[SevenNet-0 (machine-learned potential)] hexagonal InGa₂N₃ (P6₃mc), neutral missing indium atom, relative to the pure elements, supercell of 36 atoms: E_f = 5.35 eV
[BLYP] rhombohedral Ba₂SrWO₆ (R-3), neutral missing barium atom, relative to the pure elements, supercell of 30 atoms (remark: doubtful: it includes the strain energy of another functional's geometry): E_f = 8.58 eV
[PET-MAD-S 1.6 (machine-learned potential)] monoclinic Ge₂Si₅C (Pm), neutral missing silicon atom (site 3 of 5), relative to the pure elements, supercell of 32 atoms: E_f = 2.03 eV
[optB88-vdW] O3-KCrS₂, neutral missing chromium atom, relative to the pure elements, supercell of 28 atoms (remark: doubtful: it includes the strain energy of another functional's geometry): E_f = 4.00 eV
[PBE] TiSi (Cmmm), neutral Si-on-Ti antisite, 32-atom cell, Si-rich: E_f = 0.25 eV
[PET-OMAD-S (machine-learned potential)] WMoAl10 (P312), neutral W-on-Al antisite (site 3 of 5), 36-atom cell, from the pure elements: E_f = 1.04 eV
[LDA] rock-salt SnAs (Fm-3m), neutral antisite tin on the arsenic sublattice, 32-atom host supercell, As-rich regime (remark: doubtful: it includes the strain energy of another functional's geometry): E_f = 0.62 eV
[PBE] monoclinic Zn₅S₂Te₃ (Cm), neutral missing zinc atom (site 2 of 5), relative to the pure elements, supercell of 30 atoms (remark: doubtful: it includes the strain energy of another functional's geometry): E_f = 1.34 eV